Computed values

CuPt-type InAlP2, ε_biax = -4.5% in the (0001) plane, all other strains zero | DFT-PBE (remark: without LO-TO splitting) | highest-frequency Γ mode without LO–TO splitting 449 cm-1
MgTiTa2O8 (P2) | MACE-MPA-0 (machine-learned potential) (remark: without LO-TO splitting) | highest-frequency Γ mode without LO–TO splitting 830 cm-1
TaNb4CN4 (P3m1) | PET-OMAD-S (machine-learned potential) (remark: without LO-TO splitting) | highest-frequency Γ mode without LO–TO splitting 663 cm-1
GeSi2 (Imm2), external pressure of 1 GPa | Tersoff (force field) (remark: without LO-TO splitting) | highest-frequency Γ mode without LO–TO splitting 522 cm-1